First-principles data

crystal  symmetry  system  experimental value  method  remark  result
Mo<sub>4</sub>PrLaSi<sub>4</sub>C<sub>2</sub>  I4/mmm, no. 139  -  -  r2SCAN  -  D<sub>calc</sub> 6.793 g/cm3; average nearest-neighbor distance 2.327 Å; unit-cell edge length a 5.985 Å; unit cell dimension c 10.92 Å; average distance from La to its 2 nearest neighbors 2.737 Å; average distance from Pr to its 2 nearest neighbors 2.722 Å
ordered Mg<sub>0.75</sub>Zn<sub>0.25</sub>O  P-43m, no. 215  O-site N (NO), 1 in 16  -  PBEsol+SOC  -  total magnetic moment per cell 0.999 μ_B; maximum spin magnetic moment on a single atom 0.474 μ_B; maximum absolute m<sub>orb</sub> over all atomic sites 0.049 μ_B
Ca2Pd3Zn  R-3m  neutral Pd-on-Zn antisite, 24-atom cell, from the pure elements  -  rMS-RPBEl  -  formation energy E<sub>f</sub> 0.02 eV
(100) SnNbZr surface  I4/mmm, no. 139  8.0 Å film  -  HSE06  doubtful: it includes the strain energy of another functional's geometry  E<sub>surf</sub> 2.16 J/m^2
(110) AgKC<sub>2</sub> surface  P4/mmm, no. 123  6.0 Å film  -  PBEsol  -  electron affinity χ 2.51 eV
HfZrSe2Te2  Pm  sheet, 1 layer  -  HSE06+D3(BJ)  doubtful: this k-mesh is coarse for a metal  electron affinity χ 4.73 eV
Cu2TeBr6  R-3  sheet, 1 layer  -  r2SCAN+D3(BJ)  -  electron effective mass 0.43 m_e
Ni<sub>4</sub>La<sub>2</sub>P<sub>3</sub>  I-4m2, no. 119  -  -  MACE-MPA-0 (machine-learned potential)  -  lowest zone-center optical phonon frequency (negative if imaginary) 71.65 cm⁻¹
Ba3SiO5  P-43m  Sb substituting for Si, 1 in 4  -  r2SCAN  -  unit-cell edge length a 5.556 Å; doped-site bond distance d<sub>avg</sub>, averaged over the 4 nearest neighbours 1.973 Å; relative change in volume per atom 3.745 %
Sb<sub>2</sub>S<sub>2</sub>Te  R3m, no. 160  2D slab, 2 layers  -  r2SCAN+D3(BJ)  -  cleavage energy 0.41 J/m^2
NiRh  I4<sub>1</sub>/amd, no. 141  -  -  BEEF-vdW  -  electronic DOS in a window of about ±0.4 eV centered on the Fermi energy 1.678 states/eV per atom
(0001) D019 PtCo<sub>3</sub> surface  -  4.1 Å film  -  r2SCAN+rVV10  -  calculated E<sub>gap</sub> 0.00 eV
Nb<sub>2</sub>Ca<sub>2</sub>O<sub>7</sub>  C2/m, no. 12  Ca-site Bi (BiCa), 1 in 6  undoped Nb2Ca2O7 (phase not stated): band gap = 4.3 eV (powder)  DD-r2SCANH  -  calculated maximum gap around the Fermi energy 3.527 eV; calculated energy of the lowest unoccupied state relative to the highest occupied state 1.413 eV; total magnetic moment per cell 1 μ_B
VTiO<sub>4</sub>  C2/m, no. 12  -  -  MVS  doubtful  hole eff. mass (directional harmonic avg.) 2.795 m_e
AlWTa<sub>2</sub>  P4/mmm, no. 123  Al-site Zn (ZnAl), 1 in 8  -  vdW-DF3-opt1  -  electronic DOS in a window of about ±0.4 eV centered on the Fermi energy 0.591 states/eV per atom
Ta6Mo  I4/mmm  (101) surface, 9.6 Å film  -  EAM (force field)  -  E<sub>surf</sub> 2.47 J/m^2
Cu<sub>4</sub>ScY<sub>5</sub>  P4/mmm, no. 123  neutral Cu vacancy defect (VCu) (site 1 of 2), 40-atom cell, from the pure elements  -  r2SCAN+SOC  doubtful: it includes the strain energy of another functional's geometry  formation energy E<sub>f</sub> 1.09 eV
AlPO<sub>4</sub>  Cmcm, no. 63  neutral O vacancy defect (VO) (3-fold site), 48-atom cell, from the pure elements  -  r2SCAN+D4  -  formation energy E<sub>f</sub> 5.90 eV
(10-10) Mo<sub>2</sub>FeKO<sub>8</sub> surface  P-3m1, no. 164  4.9 Å film  -  r2SCAN+rVV10  -  ionization potential 5.70 eV
(001) CoBa<sub>2</sub>N<sub>2</sub> surface  I4/mmm, no. 139  6.3 Å film  -  SevenNet-0 (machine-learned potential)  -  E<sub>surf</sub> 0.19 J/m^2
VTaSi<sub>2</sub>As<sub>2</sub>  P4mm, no. 99  -  -  PBEsol+DMFT  -  maximum PM-phase persistent d-shell moment 0.109 μ_B; highest instantaneous on-site magnetic moment of the d electrons 1.793 μ_B
ordered In<sub>0.8</sub>Al<sub>0.2</sub>As  Cm, no. 8  neutral Al antisite on the In site (AlIn) (site 1 of 2), 30-atom cell  -  r2SCAN  -  average nearest-neighbor outward relaxation at the defect site -0.145 Å; maximum host-atom displacement 0.154 Å
PdRhTi<sub>4</sub>  P4/mmm, no. 123  neutral Rh vacancy defect (VRh), 54-atom cell  -  WC  -  electronic DOS in a window of about ±0.4 eV centered on the Fermi energy 0.770 states/eV per atom
(001) LuLiS<sub>2</sub> surface  I4<sub>1</sub>/amd, no. 141  8.1 Å film  -  WC  -  ionization potential 4.97 eV
chalcopyrite GaCuTe<sub>2</sub>  -  Cu-site Sn (SnCu), 1 in 8  -  r2SCAN  -  unit cell dimension c 12.30 Å; doped-site bond distance d<sub>avg</sub>, averaged over the 4 nearest neighbours 3.016 Å; relative change in volume per atom 3.492 %
MgPt2Ga  Fmmm  -  -  rev-vdW-DF2  -  cell volume per atom 15.1 Å3/atom
Au<sub>3</sub>Ba<sub>4</sub>  -  film, in (10-11) orientation,, about 9 Å thick, with Ca for the outermost Ba  -  BLYP  -  electronic DOS in a window of about ±0.2 eV centered on the Fermi energy 0.789 states/eV per atom
Ba6SbAsCl2Br4  I4/mmm  -  -  DD-r2SCANH  -  calculated E<sub>gap</sub> 2.09 eV
TiCoNi2Al2  Cmmm  -  -  PBEsol  -  lowest zone-center optical phonon frequency (negative if imaginary) 92.57 cm⁻¹
Al<sub>3</sub>AuPt<sub>2</sub>Zr<sub>3</sub>  P31m, no. 157  -  -  BLYP  -  electronic DOS in a window of about ±0.4 eV centered on the Fermi energy 0.555 states/eV per atom
(101) ordered NbW<sub>0.2</sub>Mo<sub>0.8</sub> surface  P4/mmm, no. 123  9.4 Å film  -  r2SCAN  -  E<sub>surf</sub> 3.23 J/m^2
(001) AlTa<sub>2</sub> surface  I4<sub>1</sub>/amd, no. 141  12.9 Å film  -  r2SCAN  -  workfunction 4.58 eV